First-principles data

Compound  Space group  System  Theory  Remark  Result
dehydrated a-SiO2 with 1.4 free OH groups per nm² and strained, exposed Si atoms  -  loss peak (mostly the O-H stretch of OH bonded to Si) in the infrared difference spectrum (after less before, reacting groups only, field normal to the surface, 20 cm-1 line width) of the step O-H* + HfCl4 → O-HfCl3* + HCl, 1.5 nm² supercell  r²SCAN+rVV10  such values missed their lab check in r2SCAN+rVV10; one small patch, and a learned potential made the glass; the product may have lower forms  harmonic wavenumber 3845 cm-1
diamond cubic Si  Fd-3m  N on Si's site next to interstitial H, charge 0, C3v symmetry, local vibrational mode: the highest of 3, mainly a stretch of Si-H  RPBE at r²SCAN's lattice  -  harmonic wavenumber (64-site cell, one k-point) 2185 cm-1